Q: What does PBEsol+D3 give for scheelite-type NaO$_4$I?
A: The lowest optical phonon at the zone centre (negative if imaginary) is 97.19 cm⁻¹.